Compound & Case & Theory & Theoretical energy band gap [eV] \\
\hline
germanium monosulfide (GeS) & ultrathin sheet, +1.5% biaxial strain in its plane & HSE06@PBE & 2.6 \\